DFT results

[r2SCAN] As substituting for Si at the Σ13 (510)[001] symmetric tilt grain boundary in diamond-cubic Si, most stable site, charge +1, one solute atom per 1.51 nm² (remark: no finite-size charge correction): nearest Si neighbour distance from the As solute = 2.37 Å, Bader charge on the As solute atom = -1.22 e, Voronoi polyhedral volume of the As solute atom = 21.4 Å³
[r2SCAN] As substituting for Si at the coherent interface of C54 TiSi2(001) with O-terminated α-quartz SiO2(0001), most stable site, one solute atom per 0.59 nm², matched at 1:1 surface cells, rotated by 0.1°, SiO2 strained by -2.9% and -3.4%, with a the shortest axis and c the longest (remark: an idealized interface, with no sites tried inside the SiO2): nearest Si neighbour distance from the As solute = 2.59 Å, nearest Ti neighbour distance from the As solute = 2.63 Å, nearest O neighbour distance from the As solute = 3.40 Å, Bader charge on the As solute atom = -0.89 e, Voronoi polyhedral volume of the As solute atom = 19.2 Å³